Simulation summary

PBE+U predicts that Li5FeF8 (space group Cmmm) has an a-axis lattice constant of 5.825 Å, a b of 8.388 Å and a length of lattice vector c of 5.978 Å.